Simulation summary

Na$_{3}$CoO$_{4}$ [Pmn2$_{1}$] by r2SCAN => V/N 14.5 Å³ per atom
ReOsIr [Pnma] by r2SCAN => ρ 22.14 g/cm^3, formation energy ΔE$_{cp}$ relative to the most competing phases 19 meV/atom, energy of cohesion 7.79 eV/atom, D(E$_{F}$) 0.54 per eV per atom
Ti$_{5}$CrSi$_{4}$ [P4/m], spin polarisation off by r2SCAN => bulk modulus B 162 GPa
Hf$_{3}$NiPd$_{2}$Al$_{3}$ [P$\bar{6}$2m] by r2SCAN => bulk modulus B 156 GPa